crystal	space group	theory	MAE density [MJ/m³]	anisotropy energy E_ani [meV per magnetic atom]
CrPd3	I4/mmm	r²SCAN with spin–orbit coupling	0.65	0.24